Calculated properties

| crystal | system | theory | remark | result |
|---|---|---|---|---|
| a-InGaZnO4 (low density, 5.24 g/cc) | O atom (bonded to 1 In, 1 Ga and 1 Zn; 2.88 Å from the defect) at an O vacancy holding one H (charge -1; as H on metal; the missing O was bonded to 1 In, 1 Ga and 1 Zn; nearest metals Ga at 1.7 Å, Zn at 1.9 Å, Zn at 2.9 Å, In at 3.2 Å and In at 3.6 Å) | r²SCAN | such values missed their lab check; a learned potential made the glass; it may ionize in a larger cell; metals trap two of the electrons, and in HSE06 such forms are almost never as stable as charge +1 | quadrupole coupling C_Q of ¹⁷O 5.17 MHz; field-gradient asymmetry η 0.29 |
| amorphous In-Ga-Zn oxide (In:Ga:Zn = 1:2:1) | O atom (bonded to 1 In, 1 Ga and 2 Zn at 1.96 to 2.17 Å), defect-free, quenched sample 2 | r²SCAN | such values missed their lab check; a learned potential made the glass | quadrupole coupling C_Q of ¹⁷O 3.67 MHz; field-gradient asymmetry η 0.18 |
| a-In–Ga–Zn–O with cation ratio In:Ga:Zn = 1:3:2 | O atom (bonded to 2 Ga and 1 Zn; 3.08 Å from the defect) at an O vacancy holding two H (charge +2; as one H on metal and a hydroxyl; the missing O was bonded to 2 In and 1 Ga; nearest metals Ga at 1.9 Å, In at 2.1 Å, In at 2.2 Å, Ga at 3.2 Å and Ga at 3.2 Å) | r²SCAN | such values missed their lab check; a learned potential made the glass | quadrupole coupling C_Q of ¹⁷O 5.79 MHz; field-gradient asymmetry η 0.82 |
| amorphous indium-gallium oxide (3:1 In:Ga) | O atom (bonded to 2 In and 1 Ga; 3.93 Å from the defect) at interstitial H (charge -1; as a hydroxyl; nearest metals In at 2.4 Å, In at 2.5 Å, In at 2.6 Å, Ga at 2.9 Å and In at 2.9 Å) | r²SCAN | such values missed their lab check; a learned potential made the glass; it may ionize in a larger cell; metals trap two of the electrons, and in HSE06 such forms are almost never as stable as charge +1; the sign means little, as η is near 1 | quadrupole coupling C_Q of ¹⁷O 3.15 MHz; field-gradient asymmetry η 1 |
| a-In–Ga–Zn–O with cation ratio In:Ga:Zn = 4:1:1 | O atom (bonded to 2 In and 1 Zn; 3.02 Å from the defect) at interstitial H (charge -1; as H on metal; nearest metals In at 1.8 Å, Zn at 2.1 Å, In at 2.6 Å, Zn at 2.8 Å and In at 3.0 Å) | r²SCAN | such values missed their lab check; a learned potential made the glass; usually not the lowest form at this charge | quadrupole coupling C_Q of ¹⁷O 5.33 MHz; field-gradient asymmetry η 0.18 |
| a-In–Ga–Zn–O with cation ratio In:Ga:Zn = 1:1:4 | O atom (bonded to 2 In and 1 Ga; 3.54 Å from the defect) at interstitial H (charge -1; as a hydroxyl; nearest metals In at 2.4 Å, Zn at 2.5 Å, In at 2.6 Å, Zn at 2.6 Å and Ga at 3.5 Å) | HSE06 on r2SCAN geometries | such values missed their lab check; a learned potential made the glass; it may ionize in a larger cell; metals trap two of the electrons, and in HSE06 such forms are almost never as stable as charge +1 | quadrupole coupling C_Q of ¹⁷O 4.54 MHz |